Within r²SCAN+rVV10 with PBEsol's Born charges and ε∞, SrHfO₃ in its perovskite form (film orientation (110), biaxial strain +2%, space group Pnma (No. 62), pseudocubic frame with a ≤ b, single domain, temperature 0 K, constant strain) (remark: not checked against measurements) is found to have a smallest principal static dielectric constant ε_s,min of 26.6, an intermediate principal static dielectric constant of 31.1 and a static dielectric constant κ along the highest-permittivity principal axis of 37.8.